We ran r2SCAN meta-GGA on MnTa3S6 (P6322) and found that its density of states at the Fermi level is 0.27 per eV per atom.
We ran r2SCAN meta-GGA on BaCe2MnN4 (Cmcm) and found that its Bader partial charge averaged over Ba sites is 1.38 e, its Bader partial charge averaged over Ce sites is 1.96 e, its Bader partial charge averaged over Mn sites is 1.21 e and its Bader partial charge averaged over N sites is -1.63 e.